ordered CdS0.2Se0.6Te0.2 (I4mm, no. 107) by mBEEF => average DOS within approximately ±0.2 eV of the Fermi level 0.088 states/eV per atom
potassium monoxide (R-3m, no. 166) by hybrid DFT (HSE06) (remark: doubtful) => hole effective mass (harmonic mean over directions) 5.206 m₀
Ir6MoTa (P-6m2, no. 187) by DFT (PBEsol) => cell volume per atom 14.4 Å^3/atom
ordered Mg0.375Hg0.125Zn0.5Se (P3m1, no. 156) by DFT (PBEsol) => calculated min. direct gap 0.533 eV
ordered Ga0.2Al0.8P0.4As0.6 (I-4m2, no. 119) by SG4 => bulk modulus B 78 GPa
LiAlSe2 (R3m) by SevenNet-0 (machine-learned potential) => cell volume per atom 23.6 Å^3/atom
Sc3P2Bi (P63/mmc) by rSCAN (remark: doubtful: the average over energy may be far from the value at the Fermi level itself, and can even change the other way) => average DOS within approximately ±0.4 eV of the Fermi level 0.366 states/eV per atom
B2 RuTi (Pm-3m, no. 221), [110], [001] shear strain component = +6.75% by AM05 => reflectivity at 589 nm 61.00 %, n at 589 nm 5.618, k (589 nm) 3.718, n at 193 nm 0.869, k (193 nm) 2.885
PtCo2 (C2/m, no. 12), spin polarisation off by DFT (PBEsol) => average DOS within approximately ±0.4 eV of the Fermi level 2.159 states/eV per atom, ΔE vs. the FM-initialized calculation 207.2 meV per Co atom
CuInTlCl2Br2 (I4mm, no. 107) by DFT (r2SCAN) => average DOS within approximately ±0.4 eV of the Fermi level 0.412 states/eV per atom
AgZrHf (Immm, no. 71) by SG4 (remark: doubtful: it includes the strain energy of another functional's geometry) => ΔH_f -0.12 eV atom⁻¹
Nb3Ni4 (I4/mmm) by DFT (PBEsol) => cell volume per atom 13.5 Å^3/atom
ordered RhSbSe0.25S0.75 (R3, no. 146) by DFT (r2SCAN) => conduction-band effective mass 2.12 m₀
CBrN (P4/nmm, no. 129), pressurized to 1 GPa by rVV10 => cell volume per atom 20.3 Å^3/atom
ScBiOS2 (P4/nmm, no. 129) by DFT (r2SCAN) => conduction-band effective mass 0.48 m₀
Rh9CrV2 (P4/mmm, no. 123) by MACE-MPA-0 (machine-learned potential) => cell volume per atom 13.9 Å^3/atom
NiAuPd3In (P-6m2) by DFT (LDA) (remark: doubtful: it includes the strain energy of another functional's geometry) => ΔH_f -0.14 eV atom⁻¹
Zn3CdMg3O7 (R3m, no. 160), +1.2% biaxial strain parallel to (0001) by DFT (r2SCAN) => conduction-band effective mass 0.29 m₀
Al3CuAs2Se2 (P-4m2, no. 115) by PET-OMat-S (machine-learned potential) => polycrystalline shear modulus in the Voigt-Reuss-Hill approximation 34.04 GPa, Hill Young's modulus E_H 87.01 GPa, single-crystal elastic constant C11 120.1 GPa, single-crystal elastic constant C12 27.60 GPa, single-crystal elastic constant C13 49.66 GPa, single-crystal elastic constant C33 93.55 GPa
ZnPd3 (Fm-3m, no. 225) by PBEsol+DMFT => largest screened d-shell local moment in the paramagnetic phase 0.040 μ_B, largest instantaneous d-electron local moment 0.570 μ_B, quasiparticle mass enhancement 1.024
LiClF6 (R-3, no. 148) by DFT (LDA) (remark: doubtful: it relaxed to a cell whose proportions differ from the given one's by over 8%) => hole effective mass (harmonic mean over directions) 3.259 m₀
Al6Ti (C2/m, no. 12) by DFT (r2SCAN) => average DOS within approximately ±0.2 eV of the Fermi level 0.621 states/eV per atom, polycrystalline shear modulus in the Voigt-Reuss-Hill approximation 32.93 GPa, Hill Young's modulus E_H 88.82 GPa, Poisson's ratio from the Hill-averaged bulk and shear moduli 0.348, polycrystalline longitudinal elastic wave velocity v_l 6.783 km s⁻¹, transverse elastic wave velocity in the polycrystal 3.271 km s⁻¹
GaNa2I3 (C2/m, no. 12), Immm site ordering by hybrid DFT (HSE06) => cell volume per atom 35.2 Å^3/atom
MgHgTe2 (Pmn21), +1.5% uniaxial strain along [010] by vdW-DF2 => calculated energy band gap 0.42 eV